DFT results

Q: What does r2SCAN+SOC give for a neutral Ti vacancy (next to 8 Ru) in Ti5Ru8Al3 (P2/m) (32-atom cell, from the pure elements) (remark: doubtful: it includes the strain energy of another functional's geometry)?
A: The defect formation enthalpy ΔHf is 5.4 eV.

Q: What does r2SCAN meta-GGA give for a neutral P_i center in In5AlP6 (C2) (36-atom supercell)?
A: The max. displacement of host atoms is 1.328 angstrom.

Task: estimate the DFT (PBEsol) result for a neutral I vacancy (site 1 of 3) in Na4AgI5 (R-3m) (30-atom cell) (remark: doubtful: the moment doesn't fit the electron count, so bands are partly filled on this k-mesh).
Answer: calculated largest eigenvalue gap in the neighborhood of the Fermi level 1.691 eV and calculated E_LUMO − E_HOMO 0.000 eV

Task: estimate the r2SCAN+D3(BJ) result for the Sc2PdSi2 (100) surface (P4/mbm) (9.5 Å thick film).
Answer: E_surf 2.0 J/m²

Task: estimate the r2SCAN meta-GGA result for the LiFeO3 (100) surface (Pnna) (4.8 Å thick film) (remark: not the ground state).
Answer: total magnetic moment per atom 0.6 μB per atom

Q: What does HISS give for the RbCdGeAs2 (001) surface (P-1) (12.2 Å thick film)?
A: The calculated direct band gap is 1.928 eV.

When SnS (Pnma) is measured, the electron affinity is 3.65 eV (single crystal, 300 K, XPS and IPES).
Task: estimate the HISS+SOC result for the SnS (001) surface (P4/nmm) (5.7 Å thick film).
Answer: electron affinity χ 2.9 eV

Q: What does DFT (PBEsol) give for Pd substituting for Pt (site 1 of 2) in D022 VPt3 (I4/mmm) (1 in 24)?
A: The density of states N(E) averaged over approximately EF ± 0.4 eV is 0.929 states/eV per atom, the spin polarization around the Fermi energy is 16.88 %, the M_tot per cell is 3.512 μ_B and the highest spin magnetic moment among all atomic sites is 0.570 μ_B.

Task: estimate the HSE06 hybrid DFT result for a (101) film of Sc3Ru2Pt (about 12 Å thick ({310} on the underlying cubic axes), with Fe for the outermost Ru).
Answer: total magnetic moment per atom 0.2 μB per atom

Task: estimate the r2SCAN meta-GGA result for the ZrCuSiP (100) surface (P4/nmm) (3.6 Å thick film).
Answer: E_surf 1.6 J/m²

Task: estimate the r2SCAN+SOC result for the (100) surface of TaPd (P4/nmm) (6.6 Å film).
Answer: density of states N(E) averaged over approximately EF ± 0.2 eV 1.156 states/eV per atom

Task: estimate the HSE06 hybrid DFT result for a Si_Nb center in NbB2 (P-3m1) (sublattice concentration 1/18).
Answer: density of states N(E) averaged over approximately EF ± 0.4 eV 0.275 states/eV per atom

Task: estimate the r2SCAN meta-GGA result for N substituting for C (site 1 of 3) in CrZrTaC3 (Imm2) (1 in 15).
Answer: density of states N(E) averaged over approximately EF ± 0.4 eV 0.232 states/eV per atom, spin polarization around the Fermi energy 24.62 %, M_tot per cell 13.15 μ_B and highest spin magnetic moment among all atomic sites 2.451 μ_B

Task: estimate the r2SCAN meta-GGA result for Sb substituting for Sn in Au7AgIn2Sn2 (C2/m) (1 in 4) (remark: doubtful).
Answer: density of states N(E) averaged over approximately EF ± 0.4 eV 0.338 states/eV per atom

Task: estimate the DFT (PBEsol) result for the (010) surface of CoFe (Cmme) (5.9 Å film).
Answer: average nearest-neighbor distance 2.381 angstrom, distance between the top and bottom atomic planes of the slab 4.008 angstrom and minimum nearest-neighbour distance 2.359 angstrom

Task: estimate the DFT (PBEsol) result for the Ba3Si2As4 (001) surface (C2/c) (6.5 Å thick film).
Answer: E_surf 0.4 J/m²

Experimentally, undoped LuVO4 (I41/amd) has a band gap of 3.8 eV (single crystal).
Task: estimate the vdW-DF result for a Nb_Lu center in zircon-type LuVO4 (sublattice concentration 1/6).
Answer: calculated largest eigenvalue gap in the neighborhood of the Fermi level 2.680 eV and calculated E_LUMO − E_HOMO 0.106 eV

Q: What does r2SCAN+rVV10 give for the CoAl3 (0001) surface (P63/mmc) (7.5 Å thick film)?
A: The workfunction is 3.6 eV.

Task: estimate the optB88-vdW result for a neutral Va_Ca center in Ca2PdAl3 (R-3m) (24-site supercell, all Δμ = 0 relative to the elemental phases).
Answer: defect formation enthalpy ΔHf 1.8 eV

Task: estimate the HSEsol result for a free-standing 2D crystal of AuPS2 (Pm) (2 monolayers) (remark: doubtful).
Answer: IP 5.2 eV

Q: What does DFT (PBEsol) give for the (11-20) surface of MgZn2N2 (P-3m1) (6.6 Å film)?
A: The IP is 4.5 eV.

Task: estimate the DFT (PBEsol) result for InGaAl3P5 (R3m).
Answer: average electron effective mass 0.35 m_e

Q: What does r2SCAN meta-GGA give for AgTeCl2F4 (I4/mmm)?
A: The formation energy from the elements is -1.5 eV per atom.

Q: What does EAM (force field) give for the (001) surface of Ta2Mo5 (I4/mmm) (11.1 Å film)?
A: The E_surf is 2.3 J/m².

Task: estimate the HSE06 hybrid DFT result for a neutral Ti vacancy in Ti2Ta3Ge3 (P63/mcm) (32-atom cell).
Answer: density of states N(E) averaged over approximately EF ± 0.4 eV 0.546 states/eV per atom

Q: What does HSE06+D3(BJ) give for a sheet of SnAu2F8 (P-1) (1 layer) (remark: doubtful: it includes the strain energy of another functional's geometry)?
A: The formation energy from the elements is -1.5 eV per atom.

Task: estimate the r2SCAN+rVV10 result for an Al_Co center in Sc3Co2Pd (P4/mmm) (sublattice concentration 1/8).
Answer: density of states N(E) averaged over approximately EF ± 0.4 eV 0.429 states/eV per atom, spin polarization around the Fermi energy 29.93 % and highest spin magnetic moment among all atomic sites 1.358 μ_B

Q: What does r2SCAN+D3(BJ) give for the (001) surface of Ra2GeO4 (I4/mmm) (20.0 Å film)?
A: The IP is 2.8 eV.

Q: What does PET-OMat-S (machine-learned potential) give for NbCoNiAl (F-43m)?
A: The formation energy from the elements is -0.4 eV per atom.

Q: What does PET-OMat-S (machine-learned potential) give for TiRh2Fe (C2/m)?
A: The bulk modulus B0 is 165 GPa.

Q: What does r2SCAN meta-GGA give for HfNiSi (R-3m) (remark: doubtful: the gap is so narrow that the bands may be inverted)?
A: The orientationally averaged effective hole mass (harmonic average) is 0.987 m_e.

Task: estimate the DFT (PBEsol) result for a neutral Va_P center (site 2 of 2) in Y8P3S4 (C2/m) (30-atom supercell).
Answer: density of states N(E) averaged over approximately EF ± 0.4 eV 0.408 states/eV per atom